Task: estimate the scalar-relativistic r²SCAN result for the isolated neutral Y–Ta diatomic system (lowest electronic state found, interaction energy divided by the bare nuclear Coulomb repulsion) (remark: not checked against measurements).
Answer: screening function at r = 0.35 Å 0.0821, screening function at r = 0.4 Å 0.0643, screening function at r = 0.45 Å 0.0510, screening function at r = 0.5 Å 0.0402, screening function at r = 0.6 Å 0.0252 and screening function at r = 0.7 Å 0.0166

Task: estimate the scalar-relativistic r²SCAN result for an isolated pair of neutral Ga and Ir atoms (lowest electronic state found, the interaction energy over the bare nuclei's repulsion) (remark: not checked against measurements; lacks spin-orbit coupling, which matters here).
Answer: screening function at r = 1.6 Å 0.000369, screening function at r = 1.8 Å 1.47e-05, screening function at r = 2 Å -0.000146 and screening function at r = 2.2 Å -0.000212

Q: What does scalar-relativistic r²SCAN give for the isolated neutral Rh–Hf diatomic system (lowest electronic state found, interaction energy divided by the bare nuclear Coulomb repulsion) (remark: not checked against measurements; lacks spin-orbit coupling, which matters here)?
A: The screening function at r = 1.1 Å is 0.00300, the screening function at r = 1.2 Å is 0.00193, the screening function at r = 1.3 Å is 0.00121, the screening function at r = 1.4 Å is 0.000707, the screening function at r = 1.5 Å is 0.000364 and the screening function at r = 1.6 Å is 0.000132.

Task: estimate the scalar-relativistic r²SCAN result for the isolated neutral Cs–Pt diatomic system (lowest electronic state found, interaction energy divided by the bare nuclear Coulomb repulsion) (remark: not checked against measurements; lacks spin-orbit coupling, which matters here).
Answer: screening function at r = 1.2 Å 0.00265, screening function at r = 1.3 Å 0.00182, screening function at r = 1.4 Å 0.00123, screening function at r = 1.5 Å 0.000819, screening function at r = 1.6 Å 0.000525 and screening function at r = 1.8 Å 0.000171

Q: What does scalar-relativistic r²SCAN give for an isolated pair of neutral Be and Hf atoms (lowest electronic state found, the interaction energy over the bare nuclei's repulsion) (remark: not checked against measurements)?
A: The screening function at r = 0.45 Å is 0.0687, the screening function at r = 0.5 Å is 0.0556 and the screening function at r = 0.6 Å is 0.0376.

Q: What does scalar-relativistic r²SCAN give for the isolated neutral C–Br diatomic system (lowest electronic state found, interaction energy divided by the bare nuclear Coulomb repulsion) (remark: not checked against measurements)?
A: The screening function at r = 1.5 Å is -0.000930 and the screening function at r = 1.6 Å is -0.00160.

Q: What does scalar-relativistic r²SCAN give for an isolated pair of neutral Na and Cl atoms (lowest electronic state found, the interaction energy over the bare nuclei's repulsion) (remark: not checked against measurements)?
A: The screening function at r = 0.4 Å is 0.135, the screening function at r = 0.45 Å is 0.116, the screening function at r = 0.5 Å is 0.0971, the screening function at r = 0.6 Å is 0.0651, the screening function at r = 0.7 Å is 0.0444 and the screening function at r = 0.8 Å is 0.0313.

Q: What does scalar-relativistic r²SCAN give for the isolated neutral Li–Ir diatomic system (lowest electronic state found, interaction energy divided by the bare nuclear Coulomb repulsion) (remark: not checked against measurements; lacks spin-orbit coupling, which matters here)?
A: The screening function at r = 0.7 Å is 0.0254, the screening function at r = 0.8 Å is 0.0172, the screening function at r = 0.9 Å is 0.0116, the screening function at r = 1 Å is 0.00779, the screening function at r = 1.1 Å is 0.00524 and the screening function at r = 1.2 Å is 0.00359.

Task: estimate the scalar-relativistic r²SCAN result for the isolated neutral Mg–Ge diatomic system (lowest electronic state found, interaction energy divided by the bare nuclear Coulomb repulsion) (remark: not checked against measurements).
Answer: screening function at r = 1.1 Å 0.00828, screening function at r = 1.2 Å 0.00621, screening function at r = 1.3 Å 0.00473, screening function at r = 1.4 Å 0.00361, screening function at r = 1.5 Å 0.00272 and screening function at r = 1.6 Å 0.00195

Q: What does scalar-relativistic r²SCAN give for the isolated neutral Sb–Lu diatomic system (lowest electronic state found, interaction energy divided by the bare nuclear Coulomb repulsion) (remark: not checked against measurements)?
A: The screening function at r = 0.9 Å is 0.00745, the screening function at r = 1 Å is 0.00527, the screening function at r = 1.1 Å is 0.00380, the screening function at r = 1.2 Å is 0.00274, the screening function at r = 1.3 Å is 0.00197 and the screening function at r = 1.4 Å is 0.00142.

Task: estimate the scalar-relativistic r²SCAN result for an isolated pair of neutral Be and Si atoms (lowest electronic state found, the interaction energy over the bare nuclei's repulsion) (remark: not checked against measurements).
Answer: screening function at r = 0.25 Å 0.289, screening function at r = 0.3 Å 0.245, screening function at r = 0.35 Å 0.206, screening function at r = 0.4 Å 0.172, screening function at r = 0.45 Å 0.142 and screening function at r = 0.5 Å 0.118

Q: What does scalar-relativistic r²SCAN give for the isolated neutral Sc–Sn diatomic system (lowest electronic state found, interaction energy divided by the bare nuclear Coulomb repulsion) (remark: not checked against measurements)?
A: The screening function at r = 1.2 Å is 0.00583, the screening function at r = 1.3 Å is 0.00425, the screening function at r = 1.4 Å is 0.00307, the screening function at r = 1.5 Å is 0.00218, the screening function at r = 1.6 Å is 0.00151 and the screening function at r = 1.8 Å is 0.000656.